Calculated properties

N-type conduction in BiIn3S4 (Cc) was studied in r2SCAN with spin–orbit coupling (remark: The undoped crystal's own electrons and holes change the coefficient by 10 μV/K or more up to 10¹⁸ per cm³ at 900 K, and the second set's often at heavier doping and lower temperature too. Those values hang on the gap, and on giving electrons and holes the same relaxation time. r2SCAN usually makes a gap too narrow. HSE06 gives these bands a gap of 1.05 eV), where its thermoelectric power at 300 K and a carrier density of 1e+18 cm⁻³ equals -338 μV K⁻¹, its thermoelectric power at 300 K and a carrier density of 1e+19 cm⁻³ equals -155 μV K⁻¹ and its thermoelectric power at 300 K and a carrier density of 1e+20 cm⁻³ equals -44 μV K⁻¹.

Within r2SCAN with spin–orbit coupling, hole carriers in ZnBeS2 (I-42d) is found to have a maximum S²σ/τ at 300 K of 17 ×10¹⁰ W/(m K² s), a maximum S²σ/τ at 600 K of 50 ×10¹⁰ W/(m K² s) and a maximum S²σ/τ at 900 K of 86 ×10¹⁰ W/(m K² s).

BaTm2O4 (Pnma) (at 600 K) was studied in r²SCAN, where its lattice thermal conductivity κ_L equals 3.5 W m-1 K-1, its lattice thermal conductivity κ_l in the absence of isotopic disorder equals 3.5 W m-1 K-1, its phonon thermal conductivity κ_ph in grains of size 100 nm equals 2.8 W m-1 K-1, its lattice contribution to the thermal diffusivity equals 1.3 mm²/s, its isochoric volumetric heat capacity equals 2.66 MJ/(m³ K) and its heat-capacity-weighted anharmonic phonon linewidth as a percentage of frequency equals 4.6.

Within r2SCAN+rVV10 and r2SCAN, ordered Hg0.5Cd0.5S (P-4m2) (remark: signs depend on the cell's orientation) is found to have a d15 coefficient of -28.2 pC/N and a d31 coefficient of -10.3 pC/N.

Within r²SCAN, MnCrVS4 (Cm) (at 300 K) is found to have a cubic anharmonicity of the forces at classical thermal amplitudes as a percentage of the harmonic term of 19, a Γ_4ph as a percentage of Γ_total for heat-carrying phonons of 10 and a coherence contribution to lattice thermal conductivity in percent of 5.

Within r2SCAN with spin–orbit coupling, hole carriers in Cd2OS (Cm) (remark: The undoped crystal's own electrons and holes change the coefficient by 10 μV/K or more up to 10¹⁸ per cm³ at 600 K and up to 10¹⁹ at 900 K, and the second set's often at heavier doping and lower temperature too. Those values, of which some even have their sign reversed, hang on the gap, and on giving electrons and holes the same relaxation time. r2SCAN usually makes a gap too narrow. HSE06 gives these bands a gap of 1.19 eV) is found to have a thermoelectric power at 300 K and a carrier density of 1e+18 cm⁻³ of 591 μV K⁻¹, a thermoelectric power at 300 K and a carrier density of 1e+19 cm⁻³ of 394 μV K⁻¹, a thermoelectric power at 300 K and a carrier density of 1e+20 cm⁻³ of 207 μV K⁻¹ and a thermoelectric power at 300 K and a carrier density of 1e+21 cm⁻³ of 57 μV K⁻¹.

Holes in Cu2CdSiSe4 (Pmn21) was studied in r2SCAN with spin–orbit coupling (remark: The undoped crystal's own electrons and holes change the coefficient by 10 μV/K or more up to 10¹⁸ per cm³ at 900 K, and the second set's often at heavier doping and lower temperature too. Those values hang on the gap, and on giving electrons and holes the same relaxation time. r2SCAN usually makes a gap too narrow. HSE06 gives these bands a gap of 1.53 eV), where its maximum PF/τ at 300 K with a Seebeck coefficient of at least 100 μV/K in magnitude equals 6.6 ×10¹⁰ W/(m K² s).

BaNiNpS3 (Cmcm) was studied in r²SCAN, where its r.m.s. amplitude of vibration of neptunium parallel to the a axis at 298 K equals 0.071 Å, its r.m.s. amplitude of vibration of neptunium parallel to the b axis at 298 K equals 0.085 Å, its 298 K rms displacement ⟨u_c²⟩^(1/2) of neptunium atoms equals 0.069 Å, its r.m.s. amplitude of vibration of sulfur parallel to the a axis at 298 K equals 0.085 Å, its r.m.s. amplitude of vibration of sulfur parallel to the b axis at 298 K equals 0.091 Å and its 298 K rms displacement ⟨u_c²⟩^(1/2) of sulfur atoms equals 0.091 Å.

Ga2AlTe3 (C2/m) was studied in r2SCAN+rVV10, where its r.m.s. amplitude of vibration of tellurium parallel to the a axis at 298 K equals 0.135 Å, its r.m.s. amplitude of vibration of tellurium parallel to the b axis at 298 K equals 0.111 Å and its 298 K rms displacement ⟨u_c²⟩^(1/2) of tellurium atoms equals 0.126 Å.

KNaS (Pnma) was studied in r²SCAN (remark: without LO-TO splitting), where its highest Γ-point phonon frequency equals 230 1/cm.

Gd2NBr3 (P-1) was studied in r2SCAN+rVV10, where its r.m.s. amplitude of vibration of gadolinium parallel to the a axis at 298 K equals 0.099 Å, its r.m.s. amplitude of vibration of gadolinium parallel to the b axis at 298 K equals 0.102 Å, its 298 K rms displacement ⟨u_c²⟩^(1/2) of gadolinium atoms equals 0.096 Å, its r.m.s. amplitude of vibration of nitrogen parallel to the a axis at 298 K equals 0.097 Å, its r.m.s. amplitude of vibration of nitrogen parallel to the b axis at 298 K equals 0.107 Å and its 298 K rms displacement ⟨u_c²⟩^(1/2) of nitrogen atoms equals 0.092 Å.

Mg2FeRuO6 (R3) was studied in r2SCAN+U and HSE06, where its ε(0) equals 19.7.